Simulation summary

Within HISS, F on O's site in amorphous InGaZnO4 (at an O site originally bonded to Ga at 2.02 Å, In at 2.11 Å, In at 2.16 Å, In at 2.29 Å) (remark: a learned potential made the glass; not checked against measurements; one site in one model) is found to have a reaction energy for filling the oxygen vacancy with ½F₂ (charge state 0 → +1, Fermi level at the CBM, negative if favorable) of -4.89 eV and a reaction energy for filling the oxygen vacancy with ½F₂ (charge state +2 → +1, Fermi level at the CBM, negative if favorable) of -4.67 eV. Within r²SCAN, AgAuZn₂ (Fm3̄m, #225) (after r2SCAN structural relaxation) is found to have a ρ₀λ product (constant mean free path approximation) of 8.54 ×10⁻¹⁶ Ω m². Within HISS, an O vacancy near the interface of amorphous HfO2 on amorphous InGaZnO4 (6.3 Å into the amorphous InGaZnO4 from interface 1, at a site bonded to 2 Ga + 1 In) (remark: one site in one model; a metastable level in HSE06; includes a wider rearrangement of the stack; not converged with the cell's size; the same calculation in HSE06 missed its lab check) is found to have a (+1/0) charge transition level above the VBM of amorphous InGaZnO₄ of 2.11 eV. The reaction Mo(CO)6 → Mo(CO)5* + CO at a full inhibitor layer of trichloro(propyl)silane (bound by Si(nPr)Cl3 + H* → SiC3H7Cl2* + HCl; 2.7 per nm²), less one molecule per cell, on a-Al₂O₃ with a surface OH coverage of 7.2 per nm² (lateral cell area 1.11 nm², under 10 Pa of gas) was studied in transition-state theory on HSE06-D3(BJ)//r2SCAN+rVV10 (remark: not checked against measurements; an unconfirmed saddle; one patch of a glass that a learned potential made; the separated products may be too high; the slab has a lower form; with estimated vibrations), where its log10 of the net rate per site in s⁻¹ at 150 °C, ignoring competing reactions equals -9.1, its log10 of the net rate per site in s⁻¹ at 250 °C, ignoring competing reactions equals -7.5 and its log10 of the net rate per site in s⁻¹ at 350 °C, ignoring competing reactions equals -6.4. gaseous SiMe⁻ (triplet, anion of: methylsilicon) was studied in PBE0-D3(BJ)//ωB97X-D3(BJ) (remark: the singlet is spin-contaminated, so the true gap is probably about twice this), where its singlet energy relative to the triplet (without ZPE) equals 0.21 eV. cuprostibite (dicopper antimonide) (after r2SCAN structural relaxation) was studied in PBEsol, where its ρλ along the a axis at constant λ equals 10.6 ×10⁻¹⁶ Ω m², its c-axis ρ₀λ figure of merit in the constant-mean-free-path approximation equals 13.0 ×10⁻¹⁶ Ω m² and its ρλ product (constant mean free path, from the direction-averaged conductivity) equals 11.3 ×10⁻¹⁶ Ω m². A tantalum-on-titanium substitution in cubic titanium carbide was studied in r²SCAN (remark: not checked against measurements), where its relaxation volume ΔV_rel equals 2.2 Å^3, its slope of the defect formation energy versus biaxial strain in the (001) plane (tensile positive) equals -54 meV/% and its formation energy change per unit tensile strain under [100] uniaxial stress equals -22 meV/%. Within PBEsol, a single Mo adatom on the Ru_0.75Ni_0.25 top layer of Ru(0001) (remark: not checked against measurements; the added element's arrangement is assumed) is found to have a lowest hopping diffusion barrier of 0.781 eV. Within r²SCAN, an O atom (bonded to 1 In and 2 Ga; 3.94 Å from the defect) at an O vacancy holding one H (charge +1; as H on metal; the missing O was bonded to 2 In and 2 Ga; nearest metals Ga at 2.1 Å, In at 2.2 Å, In at 2.2 Å, Ga at 2.4 Å and In at 3.5 Å) in amorphous indium gallium zinc oxide with an atomic ratio of In:Ga:Zn = 3:2:1 (remark: such values missed their lab check; a learned potential made the glass) is found to have a NQCC C_Q for ¹⁷O of 2.94 MHz and a η (EFG) of 0.35. 5L WS₂ (AbA BaB AcA CbC BcB) (stacking written from the bottom layer up, anion sites capitalized) was studied in HSE06-D3(BJ) on r2SCAN+rVV10 geometries (remark: not checked against measurements), where its potential step (top vacuum minus bottom vacuum) equals -99.8 mV and its out-of-plane 2D polarization (positive upward) equals -0.884 pC/m. Within r2SCAN-D4//ωB97X-D3(BJ), the gas-phase dissociative electron attachment e⁻ + AlHCl2 → AlHCl + Cl⁻ (remark: not checked against measurements) is found to have a minimum energy thermochemically required for the reaction at 0 K of 1.40 eV. A free-standing 0.99 nm thick (110) film of CuAl2 (I4/mcm) (9 atomic layers, both faces Al-terminated and cut 1.35 Å above the next Al layer, with 4.9 F atoms/nm² adsorbed in an ordered layer on the top face, 300 K, current along [001]) was studied in PBEsol on rescaled r2SCAN geometries (remark: not checked against measurements), where its ballistic conductance divided by width (Gb/W) equals 7.41 G₀/nm, its ballistic conductance per unit area equals 0.579 ×10¹⁵ S/m², its area-normalized ballistic conductance relative to bulk equals 0.506, its fraction of bulk conductivity at the same constant scattering time equals 0.294 and its G_bal/G_bal,clean along the same crystal direction equals 0.625. A surface O atom (bonded to 3 Ti; 0.1 Å below the adsorbate-free surface's top heavy atom) beside reacted atomic H (turned into H2 (with H from the slab, with no bond to the surface)) on TiN(111) with a mixed O/OH termination (O:OH = 2:1) filling all sites of the next N layer (at a coverage of 1.08/nm²) was studied in r2SCAN ΔSCF on r2SCAN+rVV10 geometries (remark: its lab check passed, but had no case like this; an idealized termination; other products may be lower), where its binding energy Eb of the oxygen 1s level with respect to the Fermi energy after calibration to one experimental line equals 530.09 eV. dissociative electron capture by gaseous YBr₃ to give YBr₂⁻ and atomic bromine was studied in PBE0-D3(BJ)//ωB97X-D3(BJ) (remark: not checked against measurements), where its minimum energy thermochemically required for the reaction at 0 K equals 3.15 eV. Within ωB97M-V//ωB97X-D3(BJ), gaseous IrO2(OH) (name: hydroxodioxoiridium) (remark: not checked against measurements) is found to have an adiabatic electron affinity of 2.36 eV. antipolar Pbca-HfO₂ with 6.25% of the host cations replaced by dysprosium and 1.56% of the oxygen sites left vacant to compensate (zero pressure, one Hf₃₀Dy₂O₆₃ SQS) was studied in LDA (remark: not checked against measurements), where its min(apc, bpc, cpc) equals 4.981 Å, its pseudocubic lattice parameter bpc, with apc ≤ bpc ≤ cpc equals 5.023 Å and its largest pseudocubic lattice parameter equals 5.191 Å. The reaction [C2H3O2]* + Mo(C6H6)2 → [C2H3O2]Mo(C6H6)* + C6H6 at a full inhibitor layer of acetic acid (bound by AcOH → C2H3O2* + ½ H2; 7.4 per nm²) on bare W(110) (1.48 nm² cell, gas at 10 Pa) was studied in transition-state theory on rev-vdW-DF2//r2SCAN+rVV10 (remark: not checked against measurements; with estimated vibrations), where its Arrhenius activation energy for product desorption into the gas phase at 250 °C equals 0.59 eV and its log10 of the desorption rate constant of the gaseous product in s⁻¹ at 250 °C equals 11.0. Within r2SCAN+rVV10, an unsupported 6-cation-layer HfO₂ (001) slab cleaved from the antipolar Pbca phase (2 adsorbed H₂O per face per 52 Å² surface unit cell, indices based on a 10.0 × 5.2 × 5.0 Å unit cell) (remark: not checked against measurements; sensitive to the arrangement of H) is found to have an effective coordination number (ECoN) of cation layer 1 from the higher-vacuum-level surface of 6.2, an effective coordination number (ECoN) of cation layer 2 from the higher-vacuum-level surface of 6.8, an effective coordination number (ECoN) of cation layer 3 from the higher-vacuum-level surface of 6.8, an effective coordination number (ECoN) of cation layer 4 from the higher-vacuum-level surface of 6.8, an effective coordination number (ECoN) of cation layer 5 from the higher-vacuum-level surface of 6.8 and an effective coordination number (ECoN) of cation layer 6 from the higher-vacuum-level surface of 6.2. a shorted capacitor of tetragonal (P4mm) KNbO3 (001) between Pd(001) electrodes (16 cation planes thick, ending in NbO2 below and KO above, fcc Pd strained to fit the film, abrupt single-domain model, polarized toward the top interface) was studied in PBEsol on r2SCAN+rVV10 geometries (remark: not checked against measurements; carriers spilled into the film in r2SCAN+rVV10, so barriers and fields reflect a pinned band edge, not the interface), where its electric field in the film perpendicular to the interfaces (positive in the polarisation direction) equals 1.6 MV/cm. Within rev-vdW-DF2, solid Nb2Cl10 (molecular crystal, space group C2/m, 3 formula units per primitive cell) is found to have a mean bond length ⟨d(Nb–Cl)⟩ of 2.385 Å, a smallest intermolecular Cl–Cl separation of 3.55 Å and a closest approach of niobium and chlorine atoms in different molecules of 4.27 Å. gaseous Ga(CH2Ph)Cl2 (name: (benzyl)dichlorogallium) was studied in r2SCAN-D4//ωB97X-D3(BJ) (remark: this method's mean absolute error is over its lab check's limit), where its vertical ionisation energy (VIE) equals 8.58 eV. An ordered alloy with B substituting for 1 of 32 Si atoms in silicon (Fd3̄m, #227) (I4̄3m Si₃₁B cell, zero net charge, (111)[112̄] shear deformation with all other strains free to relax) was studied in r²SCAN, where its stored elastic energy under 1.4% shear deformation equals 0.6 meV atom⁻¹, its stored elastic energy under 3.5% shear deformation equals 3.9 meV atom⁻¹, its stored elastic energy under 7% shear deformation equals 15.8 meV atom⁻¹, its stored elastic energy under 10.5% shear deformation equals 35.0 meV atom⁻¹, its stored elastic energy under 14% shear deformation equals 61.0 meV atom⁻¹ and its stored elastic energy under 17.5% shear deformation equals 92.8 meV atom⁻¹. thermal ALD of Rh on Rh(111) using Rh(acac)(cod) and H₂O (doses: 10 Pa for 2 s then 100 Pa for 10 s, with 5 s purges, acac: acetylacetonate, cod: 1,5-cyclooctadiene) was studied in a mean-field microkinetic model on optB88-vdW//rev-vdW-DF2 (worse than guessing on published processes) (remark: this model missed its lab check; the model has no sink for the precursor's carbon, so any that stays limits growth; no growth of Rh, with solid C favoured; that may be false, as this functional puts deposition too far uphill; not yet steady), where its net Rh gain per ALD cycle at a substrate temperature of 100 °C equals 0.00 atoms/nm². the fluorine–magnesium neutral-atom pair in isolation (lowest state found, E(AB) − E(A) − E(B)) was studied in scalar-relativistic r2SCAN (remark: not checked against measurements), where its interaction energy ΔE_int at 0.4 Å equals 540.2 eV, its interaction energy ΔE_int at 0.45 Å equals 388.1 eV, its interaction energy ΔE_int at 0.5 Å equals 285.5 eV, its interaction energy ΔE_int at 0.6 Å equals 166.2 eV, its interaction energy ΔE_int at 0.7 Å equals 106.6 eV and its interaction energy ΔE_int at 0.8 Å equals 72.86 eV. the post-reactive complex for RuF₅ + SiH₂Cl₂ → RuClF₄ + SiH₂ClF (ligand exchange, gas phase) (spin multiplicity 4) was studied in ωB97M-V//ωB97X-D3(BJ) (remark: not checked against measurements), where its enthalpy minus the summed enthalpies of the isolated reactants, all at 298 K equals -138.5 kJ/mol. The band of the symmetric N-C stretch of CH3 bonded to N (mixed with the rock of CH3 bonded to N; one mode per cell) at the reacting site after the step O-H* + SiMe2(NMe2)2 → O-SiMe2(NMe2)* + HNMe2 on (101) surface of α-cristobalite SiO₂ with 4.9 Q³ silanols/nm² (supercell cross-section 1.6 nm²) was studied in r2SCAN+rVV10 (remark: such values missed their lab check in r2SCAN+rVV10; the product may have lower forms), where its harmonic vibrational wavenumber ν̃ equals 952 cm^-1. Within r2SCAN-D4//ωB97X-D3(BJ), the ligand-exchange channel of the gas-phase TiF₄ + SiH₃N(CH₃)₂ reaction leading to Ti(N(CH₃)₂)F₃ + SiH₃F (remark: not checked against measurements) is found to have a reaction enthalpy ΔHr (298 K) of -7.7 kJ/mol. An ordered monolayer of the thiol C11H22S (R-SH → RS* + H*, R = undec-10-enyl, H* on a surface anion) on bare monoclinic WO₃(001) substrate (1.84 molecules per square nanometre, with 1 in the computational cell) was studied in r2SCAN+rVV10 on rev-vdW-DF2 geometries (remark: this kind of calculation missed its lab check; such changes were mostly too negative; protons moved, so the layer isn't quite the equation's product), where its change in work function after coating, taken as the vacuum-level step with band bending neglected equals -1.16 eV. heavily P-doped 4H-SiC (P6_3mc) with 2.78% substitution on the Si sublattice (1.3×10²¹ cm⁻³) (periodically repeated neutral dopants, k site coordinated by 4 C, r2SCAN lattice constants of the pristine host, site symmetry 3m, no SOC) was studied in r²SCAN (remark: not checked against measurements; another form is close in energy, and other methods may prefer it), where its height of the Fermi level above the conduction band bottom in the undoped crystal with the same free-electron density and a uniform neutralising background equals 0.379 eV. the third intermediate in the aqueous cleavage of the Si-O bond of Si(OPO(OH)2)(OSiH3)2-OSiH3 (a cluster model of SiO2) by water (helped by H3PO4) (3 further explicit waters, etchant at 1 mol/L, associative path; at this point: adduct) was studied in ωB97M-V/SMD//B3LYP-D4, where its bond order (Wiberg) of the Si–O linkage to the departing fragment equals 0.39, its central Si atomic charge (IAO) equals 1.88 e and its leaving O atom charge (IAO) equals -0.85 e. A Ga atom (bonded to 4 O; 3.51 Å from the defect) at an O vacancy (charge +2; the missing O was bonded to 3 In and 1 Ga; nearest metals In at 2.1 Å, Ga at 2.1 Å, In at 2.4 Å, In at 2.7 Å and Ga at 3.1 Å) in indium gallium oxide (amorphous, 2 In per 1 Ga) was studied in r²SCAN (remark: such values missed their lab check; a learned potential made the glass), where its nuclear quadrupole coupling constant C_Q of ⁷¹Ga equals 23.8 MHz and its η (EFG) equals 0.28. Within CCSD(T)//ωB97X-D3(BJ), the gas-phase ion-pair formation e⁻ + SiBr(NMe2) → Si(NMe2)⁺ + Br⁻ + e⁻ (remark: not checked against measurements) is found to have a minimum energy thermochemically required for the reaction at 0 K of 6.90 eV.